Computed values

vaporization of solid BiBr3 to BiBr3(g), layer structure, SG C2/m, 2 f.u./primitive cell by rev-vdW-DF2 (remark: this method missed its lab check on differences between like compounds) → zero-point energy change on sublimation -1.3 kJ mol⁻¹
solid Pb(C4H10NS)2 (C4H10NS has SMILES CN(C)CC[S-]), crystal of discrete molecules, P212121, 4 f.u. per primitive cell by rev-vdW-DF2 (remark: this method missed its lab check on differences between like compounds) → zero-point energy change on sublimation -1.8 kJ mol⁻¹